Relaxed structures from a DFT study of N2H4 adsorbed on Ru(10-15) precovered with 1.8 (Cp) per nm²

They can include metastable forms and reference structures, such as a clean host or a free molecule. Learned potentials proposed many of the starting structures, and made any amorphous part.

A slab (C15H19N2Ru100), relaxed in rev-vdW-DF2 with the first 50 atoms held:
136
Lattice="14.2115 0 0 -6.4626 11.9131 0 0 0 22.5" pbc="T T F"
Ru 7.378 0.919 6
Ru 6.086 3.301 6
Ru 4.793 5.684 6
Ru 3.501 8.067 6
Ru 2.208 10.449 6
Ru 0.273 0.148 6.134
Ru -1.02 2.53 6.134
Ru -2.312 4.913 6.134
Ru -3.605 7.296 6.134
Ru -4.897 9.678 6.134
Ru 4.793 1.058 6.804
Ru 3.501 3.441 6.804
Ru 2.208 5.824 6.804
Ru 0.916 8.206 6.804
Ru -0.377 10.589 6.804
Ru 11.899 0.287 6.937
Ru 10.607 2.67 6.937
Ru 9.314 5.053 6.937
Ru 8.022 7.435 6.937
Ru 6.729 9.818 6.937
Ru 2.208 1.198 7.607
Ru 0.916 3.581 7.607
Ru -0.377 5.963 7.607
Ru -1.669 8.346 7.607
Ru -2.962 10.729 7.607
Ru 9.314 0.427 7.741
Ru 8.022 2.81 7.741
Ru 6.729 5.192 7.741
Ru 5.437 7.575 7.741
Ru 4.144 9.957 7.741
Ru -0.377 1.338 8.411
Ru -1.669 3.72 8.411
Ru -2.962 6.103 8.411
Ru -4.254 8.485 8.411
Ru -5.547 10.868 8.411
Ru 6.729 0.567 8.544
Ru 5.437 2.949 8.544
Ru 4.144 5.332 8.544
Ru 2.852 7.714 8.544
Ru 1.559 10.097 8.544
Ru 11.25 1.477 9.214
Ru 9.957 3.86 9.214
Ru 8.665 6.242 9.214
Ru 7.372 8.625 9.214
Ru 6.08 11.008 9.214
Ru 4.144 0.706 9.348
Ru 2.852 3.089 9.348
Ru 1.559 5.471 9.348
Ru 0.267 7.854 9.348
Ru -1.026 10.237 9.348
Ru 8.668 1.621 10.016
Ru 7.377 3.999 10.027
Ru 6.084 6.386 10.008
Ru 4.795 8.77 10.007
Ru 3.499 11.146 10.007
Ru 1.565 0.844 10.131
Ru 0.272 3.236 10.114
Ru -1.011 5.62 10.129
Ru -2.307 8.001 10.12
Ru -3.608 10.386 10.132
Ru 6.084 1.755 10.783
Ru 4.784 4.145 10.78
Ru 3.497 6.528 10.789
Ru 2.207 8.905 10.792
Ru 0.912 11.293 10.787
Ru 13.18 0.983 10.928
Ru 11.885 3.354 10.948
Ru 10.583 5.745 10.939
Ru 9.31 8.126 10.937
Ru 8.006 10.504 10.963
Ru 3.448 1.873 11.609
Ru 2.175 4.269 11.639
Ru -0.391 9.043 11.629
Ru -1.695 11.417 11.637
Ru 10.572 1.116 11.722
Ru 9.305 3.504 11.718
Ru 8.001 5.88 11.704
Ru 0.894 6.661 11.652
Ru 6.711 8.266 11.715
Ru 5.403 10.635 11.715
Ru 0.904 2.043 12.313
Ru -0.422 4.436 12.33
Ru -1.714 6.772 12.329
Ru -2.96 9.188 12.317
Ru -4.303 11.564 12.343
Ru 7.985 1.2 12.466
Ru 5.374 6.044 12.458
Ru 4.09 8.392 12.473
Ru 2.797 10.77 12.476
Ru 6.712 3.642 12.559
Ru 11.301 4.597 13.082
Ru 10.008 6.991 13.143
Ru 7.366 11.785 13.126
Ru 12.585 2.217 13.152
Ru 4.13 3.801 13.241
Ru 2.894 6.198 13.222
Ru 8.74 9.344 13.173
Ru 5.429 1.401 13.25
Ru 1.648 8.561 13.27
Ru 0.297 10.95 13.261
H -0.571 8.23 14.485
C 7.215 3.119 14.744
C 6.518 4.364 14.742
H 8.297 3.023 14.839
H 7.006 5.332 14.835
H 10.665 0.767 14.947
C 11.73 0.99 14.985
N 0.253 8.588 15.009
C 6.311 11.881 15.044
C 6.266 2.051 15.114
C 5.112 4.127 15.116
H 7.052 7.509 15.117
C 8.095 7.823 15.126
C -0.176 0.661 15.184
C -0.487 2.099 15.21
C 9.242 6.939 15.176
C -3.795 7.78 15.178
C -4.259 9.176 15.187
C 12.303 2.267 15.293
C 4.967 2.687 15.279
C 8.523 9.175 15.314
N 0.013 10.002 15.272
H 6.086 10.848 15.314
H 0.246 2.876 15.422
H -3.62 10.033 15.404
H 9.194 5.898 15.497
H -2.812 7.473 15.535
H 0.742 0.26 15.617
H 11.772 3.16 15.624
H 6.584 1.184 15.697
H 4.539 4.855 15.695
H 7.906 9.982 15.696
H 4.131 2.225 15.803
H -0.871 10.149 15.781
H 0.794 10.338 15.845
H 0.378 8.046 15.875

A slab (C15H19N2Ru100), relaxed in rev-vdW-DF2 with the first 50 atoms held:
136
Lattice="14.2115 0 0 -6.4626 11.9131 0 0 0 22.5" pbc="T T F"
Ru 7.378 0.919 6
Ru 6.086 3.301 6
Ru 4.793 5.684 6
Ru 3.501 8.067 6
Ru 2.208 10.449 6
Ru 0.273 0.148 6.134
Ru -1.02 2.53 6.134
Ru -2.312 4.913 6.134
Ru -3.605 7.296 6.134
Ru -4.897 9.678 6.134
Ru 4.793 1.058 6.804
Ru 3.501 3.441 6.804
Ru 2.208 5.824 6.804
Ru 0.916 8.206 6.804
Ru -0.377 10.589 6.804
Ru 11.899 0.287 6.937
Ru 10.607 2.67 6.937
Ru 9.314 5.053 6.937
Ru 8.022 7.435 6.937
Ru 6.729 9.818 6.937
Ru 2.208 1.198 7.607
Ru 0.916 3.581 7.607
Ru -0.377 5.963 7.607
Ru -1.669 8.346 7.607
Ru -2.962 10.729 7.607
Ru 9.314 0.427 7.741
Ru 8.022 2.81 7.741
Ru 6.729 5.192 7.741
Ru 5.437 7.575 7.741
Ru 4.144 9.957 7.741
Ru -0.377 1.338 8.411
Ru -1.669 3.72 8.411
Ru -2.962 6.103 8.411
Ru -4.254 8.485 8.411
Ru -5.547 10.868 8.411
Ru 6.729 0.567 8.544
Ru 5.437 2.949 8.544
Ru 4.144 5.332 8.544
Ru 2.852 7.714 8.544
Ru 1.559 10.097 8.544
Ru 11.25 1.477 9.214
Ru 9.957 3.86 9.214
Ru 8.665 6.242 9.214
Ru 7.372 8.625 9.214
Ru 6.08 11.008 9.214
Ru 4.144 0.706 9.348
Ru 2.852 3.089 9.348
Ru 1.559 5.471 9.348
Ru 0.267 7.854 9.348
Ru -1.026 10.237 9.348
Ru 8.671 1.623 10.009
Ru 7.377 4.003 10.018
Ru 6.083 6.385 10.01
Ru 4.786 8.768 10.017
Ru 3.503 11.148 10.005
Ru 1.566 0.847 10.123
Ru 0.282 3.235 10.128
Ru -1.024 5.612 10.11
Ru -2.309 7.997 10.126
Ru -3.605 10.382 10.122
Ru 6.082 1.762 10.782
Ru 4.789 4.147 10.764
Ru 3.49 6.526 10.792
Ru 2.204 8.91 10.778
Ru 0.907 11.287 10.785
Ru 13.18 0.987 10.925
Ru 11.89 3.37 10.933
Ru 10.594 5.733 10.945
Ru 9.296 8.119 10.919
Ru 8.004 10.503 10.909
Ru 3.465 1.863 11.63
Ru 2.174 4.263 11.646
Ru 0.853 6.631 11.619
Ru -0.412 9.033 11.637
Ru -1.695 11.422 11.649
Ru 10.584 1.119 11.732
Ru 9.295 3.497 11.708
Ru 8.001 5.887 11.731
Ru 6.697 8.257 11.73
Ru 5.417 10.646 11.723
Ru 0.869 2.056 12.327
Ru -0.416 4.409 12.336
Ru -1.726 6.77 12.342
Ru -2.977 9.134 12.317
Ru 5.405 6.016 12.449
Ru -4.295 11.546 12.437
Ru 8.01 1.218 12.455
Ru 6.687 3.63 12.522
Ru 2.801 10.815 12.454
Ru 4.131 8.416 12.564
Ru 12.585 2.216 13.091
Ru 11.297 4.58 13.126
Ru 9.993 6.962 13.083
Ru 8.657 9.286 13.103
Ru 7.339 11.698 13.099
Ru 4.107 3.74 13.232
Ru 2.832 6.179 13.244
Ru 1.538 8.575 13.233
Ru 0.301 10.952 13.206
Ru 5.497 1.383 13.287
H 9.936 2.844 14.418
C 1.858 0.28 14.693
C 7.055 3.519 14.707
C 4.589 7.953 14.75
C 3.904 9.205 14.739
C -3.882 10.968 14.684
H 2.316 1.267 14.774
H 8.069 3.895 14.844
H 4.402 10.173 14.818
H -2.797 10.89 14.766
N 10.685 3.384 14.898
C 5.918 4.396 14.86
H 5.67 7.86 14.865
C 0.453 0.003 15.033
H 6.018 5.478 14.96
C -4.809 9.872 15.021
C 6.609 2.164 15.084
N 11.774 2.443 15.126
C 3.628 6.89 15.109
C 2.495 8.979 15.105
C 8.087 10.469 15.172
C 4.77 3.626 15.283
C 2.332 7.542 15.26
H 7.285 1.391 15.448
C 5.209 2.234 15.379
H -0.134 0.703 15.634
H 11.447 1.599 15.618
H -4.482 8.986 15.571
H 12.488 2.922 15.684
H 3.921 6.052 15.742
H 1.916 9.714 15.668
H 7.251 9.977 15.668
H 10.328 3.781 15.778
H 1.488 7.085 15.776
H 4.643 1.467 15.912
H 3.937 4.027 15.864

A slab (C15H19N2Ru100), relaxed in rev-vdW-DF2 with the first 50 atoms held:
136
Lattice="14.2115 0 0 -6.4626 11.9131 0 0 0 22.5" pbc="T T F"
Ru 7.378 0.919 6
Ru 6.086 3.301 6
Ru 4.793 5.684 6
Ru 3.501 8.067 6
Ru 2.208 10.449 6
Ru 0.273 0.148 6.134
Ru -1.02 2.53 6.134
Ru -2.312 4.913 6.134
Ru -3.605 7.296 6.134
Ru -4.897 9.678 6.134
Ru 4.793 1.058 6.804
Ru 3.501 3.441 6.804
Ru 2.208 5.824 6.804
Ru 0.916 8.206 6.804
Ru -0.377 10.589 6.804
Ru 11.899 0.287 6.937
Ru 10.607 2.67 6.937
Ru 9.314 5.053 6.937
Ru 8.022 7.435 6.937
Ru 6.729 9.818 6.937
Ru 2.208 1.198 7.607
Ru 0.916 3.581 7.607
Ru -0.377 5.963 7.607
Ru -1.669 8.346 7.607
Ru -2.962 10.729 7.607
Ru 9.314 0.427 7.741
Ru 8.022 2.81 7.741
Ru 6.729 5.192 7.741
Ru 5.437 7.575 7.741
Ru 4.144 9.957 7.741
Ru -0.377 1.338 8.411
Ru -1.669 3.72 8.411
Ru -2.962 6.103 8.411
Ru -4.254 8.485 8.411
Ru -5.547 10.868 8.411
Ru 6.729 0.567 8.544
Ru 5.437 2.949 8.544
Ru 4.144 5.332 8.544
Ru 2.852 7.714 8.544
Ru 1.559 10.097 8.544
Ru 11.25 1.477 9.214
Ru 9.957 3.86 9.214
Ru 8.665 6.242 9.214
Ru 7.372 8.625 9.214
Ru 6.08 11.008 9.214
Ru 4.144 0.706 9.348
Ru 2.852 3.089 9.348
Ru 1.559 5.471 9.348
Ru 0.267 7.854 9.348
Ru -1.026 10.237 9.348
Ru 8.666 1.616 10.019
Ru 7.374 4.007 10.011
Ru 6.083 6.387 10.026
Ru 4.8 8.765 10.01
Ru 3.495 11.15 10.012
Ru 1.566 0.846 10.119
Ru 0.269 3.23 10.122
Ru -1.017 5.609 10.126
Ru -2.305 7.997 10.111
Ru -3.602 10.383 10.124
Ru 6.086 1.761 10.783
Ru 4.788 4.143 10.78
Ru 3.497 6.528 10.778
Ru 2.198 8.914 10.774
Ru 0.892 11.281 10.813
Ru 13.187 0.986 10.93
Ru 10.6 5.753 10.929
Ru 9.306 8.127 10.936
Ru 8.004 10.519 10.947
Ru 11.886 3.369 10.951
Ru 3.469 1.883 11.635
Ru 2.156 4.253 11.612
Ru 0.877 6.649 11.64
Ru -0.401 9.034 11.633
Ru -1.693 11.415 11.624
Ru 10.563 1.112 11.713
Ru 9.288 3.501 11.712
Ru 8.012 5.88 11.718
Ru 6.726 8.275 11.717
Ru 5.412 10.64 11.718
Ru 0.91 2.037 12.32
Ru -0.428 4.405 12.347
Ru -1.705 6.79 12.336
Ru -3.009 9.158 12.326
Ru -4.275 11.533 12.332
Ru 8 1.267 12.467
Ru 6.712 3.597 12.462
Ru 4.08 8.431 12.452
Ru 2.831 10.771 12.46
Ru 5.424 6.036 12.562
Ru 12.595 2.154 13.134
Ru 11.293 4.617 13.111
Ru 9.999 6.963 13.112
Ru 8.728 9.343 13.089
Ru 5.45 1.482 13.232
Ru 4.151 3.784 13.243
Ru 2.831 6.193 13.232
Ru 1.621 8.555 13.199
Ru 7.43 11.731 13.16
Ru 0.296 10.941 13.433
H 9.185 4.245 14.465
C 5.883 5.552 14.745
C 5.196 6.803 14.743
H 6.963 5.447 14.841
H 5.688 7.773 14.831
N 10.026 4.665 14.914
H -2.351 10.66 14.887
H 5.022 11.134 14.98
C 5.839 11.852 15.032
C 12.122 1.384 15.103
C 4.936 4.48 15.108
N 9.749 6.082 15.13
C 3.787 6.565 15.106
C -1.291 10.803 15.088
C 5.847 0.168 15.166
C 0.19 0.85 15.207
C -0.769 1.965 15.186
C 3.633 5.122 15.251
H -0.549 8.707 15.314
C -0.337 9.775 15.314
C 7.209 11.53 15.296
H 1.249 0.966 15.434
H 5.338 1.141 15.364
H 11.182 1.843 15.414
C 0.942 10.388 15.546
C 0.778 11.803 15.456
H 8.013 0.637 15.619
H -0.524 2.958 15.564
H 8.867 6.226 15.643
H 7.593 10.566 15.63
H 5.246 3.631 15.722
H 10.526 6.473 15.671
H 3.216 7.288 15.693
H 10.232 4.173 15.796
H 2.793 4.66 15.771
H 1.865 9.872 15.804

A slab (C15H19N2Ru100), relaxed in rev-vdW-DF2 with the first 50 atoms held:
136
Lattice="14.2115 0 0 -6.4626 11.9131 0 0 0 22.5" pbc="T T F"
Ru 7.378 0.919 6
Ru 6.086 3.301 6
Ru 4.793 5.684 6
Ru 3.501 8.067 6
Ru 2.208 10.449 6
Ru 0.273 0.148 6.134
Ru -1.02 2.53 6.134
Ru -2.312 4.913 6.134
Ru -3.605 7.296 6.134
Ru -4.897 9.678 6.134
Ru 4.793 1.058 6.804
Ru 3.501 3.441 6.804
Ru 2.208 5.824 6.804
Ru 0.916 8.206 6.804
Ru -0.377 10.589 6.804
Ru 11.899 0.287 6.937
Ru 10.607 2.67 6.937
Ru 9.314 5.053 6.937
Ru 8.022 7.435 6.937
Ru 6.729 9.818 6.937
Ru 2.208 1.198 7.607
Ru 0.916 3.581 7.607
Ru -0.377 5.963 7.607
Ru -1.669 8.346 7.607
Ru -2.962 10.729 7.607
Ru 9.314 0.427 7.741
Ru 8.022 2.81 7.741
Ru 6.729 5.192 7.741
Ru 5.437 7.575 7.741
Ru 4.144 9.957 7.741
Ru -0.377 1.338 8.411
Ru -1.669 3.72 8.411
Ru -2.962 6.103 8.411
Ru -4.254 8.485 8.411
Ru -5.547 10.868 8.411
Ru 6.729 0.567 8.544
Ru 5.437 2.949 8.544
Ru 4.144 5.332 8.544
Ru 2.852 7.714 8.544
Ru 1.559 10.097 8.544
Ru 11.25 1.477 9.214
Ru 9.957 3.86 9.214
Ru 8.665 6.242 9.214
Ru 7.372 8.625 9.214
Ru 6.08 11.008 9.214
Ru 4.144 0.706 9.348
Ru 2.852 3.089 9.348
Ru 1.559 5.471 9.348
Ru 0.267 7.854 9.348
Ru -1.026 10.237 9.348
Ru 8.67 1.619 10.023
Ru 7.382 4.003 10.006
Ru 6.083 6.391 10.003
Ru 4.792 8.766 10.021
Ru 3.499 11.152 10.007
Ru 1.565 0.852 10.111
Ru 0.28 3.226 10.123
Ru -1.024 5.618 10.116
Ru -2.308 7.995 10.125
Ru -3.603 10.383 10.125
Ru 6.085 1.76 10.784
Ru 4.789 4.144 10.783
Ru 3.496 6.519 10.774
Ru 2.203 8.906 10.793
Ru 0.912 11.286 10.775
Ru 13.175 0.987 10.929
Ru 11.877 3.359 10.928
Ru 10.602 5.748 10.923
Ru 9.302 8.134 10.931
Ru 8.021 10.52 10.921
Ru 2.175 4.258 11.64
Ru 0.857 6.644 11.617
Ru -0.407 9.029 11.649
Ru -1.718 11.409 11.618
Ru 10.601 1.114 11.726
Ru 3.466 1.886 11.653
Ru 9.285 3.509 11.716
Ru 7.989 5.874 11.726
Ru 6.72 8.272 11.704
Ru 5.413 10.653 11.722
Ru 0.862 2.013 12.342
Ru -0.397 4.367 12.317
Ru -3.027 9.201 12.332
Ru -4.276 11.563 12.328
Ru 6.675 3.663 12.449
Ru 5.42 5.989 12.449
Ru -1.701 6.79 12.393
Ru 2.822 10.791 12.447
Ru 7.997 1.264 12.55
Ru 4.15 8.402 12.56
Ru 12.585 2.185 13.087
Ru 11.296 4.575 13.126
Ru 9.987 6.951 13.124
Ru 8.689 9.378 13.097
Ru 7.389 11.717 13.104
Ru 4.168 3.814 13.205
Ru 2.849 6.144 13.228
Ru 0.217 10.942 13.228
Ru 5.427 1.463 13.267
Ru 1.581 8.556 13.25
C -1.749 6.789 14.633
C 7.993 1.921 14.709
C 4.705 7.712 14.718
C 4.081 9.002 14.728
C 8.363 0.54 14.791
H 8.701 2.746 14.792
H 5.781 7.525 14.783
H 4.612 9.95 14.841
H 9.395 0.197 14.892
C -1.892 5.349 14.942
H -0.826 7.325 14.882
C -3.065 7.393 14.95
C 6.566 2.028 15.077
C 3.71 6.697 15.101
C 2.66 8.829 15.097
H -1.044 4.72 15.217
H -3.166 8.44 15.241
H 7.053 9.255 15.156
N 7.976 9.707 15.162
N 7.738 11.15 15.226
C 0.729 11.66 15.178
C 6.085 0.693 15.312
C 10.954 5.079 15.288
C 10.226 6.346 15.287
C 2.443 7.396 15.256
H -5.566 11.604 15.389
H 6.147 2.927 15.53
H 3.983 5.809 15.675
H 2.159 9.558 15.734
H 5.163 0.451 15.843
H 10.597 4.181 15.795
H 9.259 6.474 15.776
H 1.594 6.976 15.797
H 0.797 10.787 15.831
H 8.502 9.369 15.981
H 7.088 11.398 15.985
